Calculated properties

| Crystal | Space group | System | Theory | Remark | Result |
|---|---|---|---|---|---|
| Ta2B | I4/mcm | +1.5% biaxial strain in the (001) plane | r2SCAN | - | reflectance at 589 nm 49.65 %; refractive index n (λ = 589 nm) 3.886; extinction coefficient κ (λ = 589 nm) 2.645; refractive index n (λ = 193 nm) 2.386; extinction coefficient κ (λ = 193 nm) 2.000 |
| MoNTa | P4/nmm, #129 | +2% [001] uniaxial strain | r2SCAN | doubtful: two programs disagree under PBEsol | reflectance at 589 nm 51.40 %; extinction coefficient κ (λ = 589 nm) 2.905; extinction coefficient κ (λ = 193 nm) 2.662 |